First-principles data

Compound & Symmetry & Case & Method & Computed maximum gap around the Fermi energy [eV] & Computed occupied-unoccupied gap [eV] \\
\hline
Al$_{2}$GaSb$_{3}$ & #156 & neutral Ga-on-Al antisite (site 2 of 2), 24-atom cell & DFT (LDA) & 0.326 & 0.326 \\
orthorhombic ZnSiN$_{2}$ & - & Si-site Bi, 1 in 8 & DFT (r2SCAN) & 1.251 & 0.315 \\
YSc2AlN4 & P2 & - & HSEsol & 1.663 & 1.663 \\
Sn2Si3Ge5 & C2 & C substituting for Ge (site 2 of 3), 6.67% C & DFT (PBEsol) & 0.343 & 0.343 \\
BaSeS & #9 & - & DFT (PBEsol) & 0.984 & 0.984 \\
GeSiO4 & I41md & - & SCAN & 3.989 & 3.989 \\
TiZrHf$_{2}$O$_{8}$ & #21 & - & hybrid DFT (HSE06) & 4.634 & 4.634 \\
BiSbN2F2 & C2/c & neutral Bi-on-Sb antisite, 24-atom cell & HSE06@PBE & 1.866 & 1.866 \\